Computed values

the third intermediate in the aqueous cleavage of the Hf-O bond of Hf(OH)3-OAl(OH)2(H2O) (a cluster model of doped or mixed HfO2) by H2O2 (keeping its O-O bond) (3 further explicit waters, etchant at 1 mol/L, a path on which the metal first binds the new group; at this point: with the bond whole and a new group other than water on the metal) was studied in ωB97M-V/SMD//B3LYP-D4, where its Hf-O Wiberg bond order (bond to the leaving group) equals 0.41, its intrinsic atomic orbital partial charge on the central hafnium atom equals 1.71 e and its leaving-oxygen IAO charge equals -0.88 e.
the first intermediate in the aqueous cleavage of the Hf-O bond of Hf(OH)3-OTi(OH)3 (a cluster model of doped or mixed HfO2) by HCl (3 further explicit waters, etchant at 1 mol/L, its parts already together, a path on which the metal first binds the new group; at this point: with the bond whole and a new group other than water on the metal) was studied in ωB97M-V/SMD//B3LYP-D4, where its Hf-O Wiberg bond order (bond to the leaving group) equals 0.70, its intrinsic atomic orbital partial charge on the central hafnium atom equals 1.62 e, its leaving-oxygen IAO charge equals -0.75 e and its new-bond Hf–Cl Wiberg index equals 0.64.
the third transition state in the aqueous cleavage of the Hf-O bond of Hf(OH)3-OHf(OH)3 (a cluster model of HfO2) by two HF (3 further explicit waters, etchant at 1 mol/L, its parts already together, a path on which the metal first binds the new group; at this point: 2 H transfers) was studied in ωB97M-V/SMD//B3LYP-D4, where its Hf-O Wiberg bond order (bond to the leaving group) equals 0.34, its intrinsic atomic orbital partial charge on the central hafnium atom equals 1.81 e and its leaving-oxygen IAO charge equals -0.76 e.
Within ωB97M-V/SMD//B3LYP-D4, the transition state in the aqueous cleavage of the Hf-O bond of Hf(OH)3-OZr(OH)3 (a cluster model of doped or mixed HfO2) by water (3 further explicit waters, in pure water, hydrolysis; at this point: Hf-O breaks) is found to have a Hf-O Wiberg bond order (bond to the leaving group) of 0.07, an intrinsic atomic orbital partial charge on the central hafnium atom of 1.78 e and a leaving-oxygen IAO charge of -0.86 e.
Within ωB97M-V/SMD//B3LYP-D4, TS2 for cleavage of the Hf–O bond of the HfO<sub>2</sub> model cluster Hf(OH)<sub>2</sub>F-OHf(OH)<sub>3</sub> by H<sub>3</sub>PO<sub>4</sub> in water (3 further explicit waters, etchant at 1 mol/L, a path on which the metal first binds the new group; at this point: H transfer) is found to have a Hf-O Wiberg bond order (bond to the leaving group) of 0.30, an intrinsic atomic orbital partial charge on the central hafnium atom of 1.79 e and a leaving-oxygen IAO charge of -0.75 e.
the fifth transition state in the aqueous cleavage of the Hf-O bond of Hf(OH)3-OZr(OH)3 (a cluster model of doped or mixed HfO2) by H2O2 (keeping its O-O bond) (3 further explicit waters, etchant at 1 mol/L, a path on which the metal first binds the new group; at this point: Hf-O breaks) was studied in ωB97M-V/SMD//B3LYP-D4, where its Hf-O Wiberg bond order (bond to the leaving group) equals 0.09, its intrinsic atomic orbital partial charge on the central hafnium atom equals 1.73 e and its leaving-oxygen IAO charge equals -0.71 e.
Within ωB97M-V/SMD//B3LYP-D4, the third transition state (TS3) in the mechanism by which H<sub>3</sub>PO<sub>4</sub> breaks the Hf–O bond of Hf(OH)<sub>2</sub>F-OHf(OH)<sub>3</sub> (a cluster representing HfO<sub>2</sub>) in water (3 further explicit waters, etchant at 1 mol/L, a path on which the metal first binds the new group; at this point: Hf-O breaks) is found to have a Hf-O Wiberg bond order (bond to the leaving group) of 0.07, an intrinsic atomic orbital partial charge on the central hafnium atom of 1.83 e and a leaving-oxygen IAO charge of -0.70 e.
Within ωB97M-V/SMD//B3LYP-D4, the transition state in the aqueous cleavage of the Hf-O bond of Hf(OH)3-OHf(OH)3 (a cluster model of HfO2) by OH⁻ (4 further explicit waters, etchant at 1 mol/L, hydrolysis; at this point: Hf-O breaks) is found to have a Hf-O Wiberg bond order (bond to the leaving group) of 0.07, an intrinsic atomic orbital partial charge on the central hafnium atom of 1.77 e and a leaving-oxygen IAO charge of -0.86 e.
Within ωB97M-V/SMD//B3LYP-D4, the first transition state for Hf–O bond cleavage in Hf(OH)<sub>2</sub>F-OHf(OH)<sub>3</sub> (HfO<sub>2</sub> cluster model) by HCl in water (3 further explicit waters, etchant at 1 mol/L, its parts already together, a path on which the metal first binds the new group; at this point: Hf-Cl forms) is found to have a Hf-O Wiberg bond order (bond to the leaving group) of 0.53, an intrinsic atomic orbital partial charge on the central hafnium atom of 1.82 e, a leaving-oxygen IAO charge of -0.81 e and a forming-bond Hf–Cl Wiberg index of 0.13.
the second intermediate in the aqueous cleavage of the Hf-O bond of Hf(OH)3-OZr(OH)3 (a cluster model of doped or mixed HfO2) by HF with H3O⁺ (3 further explicit waters, etchant at 1 mol/L, its parts already together, a path on which the metal first binds the new group; at this point: with the bond whole and a new group other than water on the metal) was studied in ωB97M-V/SMD//B3LYP-D4, where its Hf-O Wiberg bond order (bond to the leaving group) equals 0.46, its intrinsic atomic orbital partial charge on the central hafnium atom equals 1.76 e, its leaving-oxygen IAO charge equals -0.81 e and its new-bond Hf–F Wiberg index equals 0.68.
Within ωB97M-V/SMD//B3LYP-D4, the second transition state in the aqueous cleavage of the Hf-O bond of Hf(OH)3-OAl(OH)2(H2O) (a cluster model of doped or mixed HfO2) by F⁻ (3 further explicit waters, etchant at 1 mol/L, a path on which the metal first binds the new group; at this point: Hf-O breaks) is found to have a Hf-O Wiberg bond order (bond to the leaving group) of 0.05, an intrinsic atomic orbital partial charge on the central hafnium atom of 1.80 e and a leaving-oxygen IAO charge of -0.93 e.
the second intermediate in the aqueous cleavage of the Hf-O bond of Hf(OH)3-OHf(OH)3 (a cluster model of HfO2) by acetic acid (3 further explicit waters, etchant at 1 mol/L, a path on which the metal first binds the new group; at this point: with the bond whole and a new group other than water on the metal) was studied in ωB97M-V/SMD//B3LYP-D4, where its Hf-O Wiberg bond order (bond to the leaving group) equals 0.15, its intrinsic atomic orbital partial charge on the central hafnium atom equals 1.73 e and its leaving-oxygen IAO charge equals -0.69 e.